Simulation summary

Formula; Case; Functional; Remark; Infrared intensity I_⊥ (per cell, field perpendicular to the surface plane) [km/mol]
OH-terminated α-cristobalite SiO2(101) with 4.9 single Si-OH groups per nm²; "band of the O-H stretch of hydrogen-bonded OH bonded to Si (the higher in wavenumber of 2 such; one mode per cell) at the reacting site before the step Ta-O-H* + HfCl4 → Ta-O-HfCl3* + HCl (earlier: TaCl5 binds at O-H and loses Cl as HCl, then H2O replaces the grafted group's Cl with OH, releasing HCl (four times)), 1.6 nm² cell"; rev-vdW-DF2; not checked against measurements; 13